Simulation summary

Ag2CuAl3 (P-3m1) / rSCAN / density of states within about 0.2 eV of the Fermi level 0.351 states/eV per atom
BaAu2Sn (R-3m) / r2SCAN+SOC / density of states within about 0.2 eV of the Fermi level 0.400 states/eV per atom / mean Fermi velocity 7.673 10⁵ m/s
CdHfZn4 (P6/mmm) / r2SCAN+D3(BJ)-ATM / density of states within about 0.2 eV of the Fermi level 0.274 states/eV per atom
PdPt3Zn4 (P4/mmm), lattice fixed to that of PdAu3Zn4 / r2SCAN+D3(BJ)-ATM+SOC / density of states within about 0.2 eV of the Fermi level 0.465 states/eV per atom
HfRuVN3 (Imm2), on the lattice of HfTiVN3 / r2SCAN / density of states within about 0.2 eV of the Fermi level 0.560 states/eV per atom / spin polarisation near the Fermi level 92.19 % / largest spin moment on one atom 1.804 μB
Be4ZrTi (Immm), (001)-plane biaxial strain: -0.5% / HISS / density of states within about 0.2 eV of the Fermi level 0.352 states/eV per atom
Nb2Ta (C2/m), +1% uniaxial strain along [100] / rev-vdW-DF2 / density of states within about 0.2 eV of the Fermi level 1.448 states/eV per atom / mean Fermi velocity 4.617 10⁵ m/s / energy relative to the unstrained cell 0.772 meV/atom / uniaxial stress, positive in tension 1.169 GPa
AlPt3 (Pm-3m) / r2SCAN / density of states within about 0.2 eV of the Fermi level 0.651 states/eV per atom / mean Fermi velocity 4.017 10⁵ m/s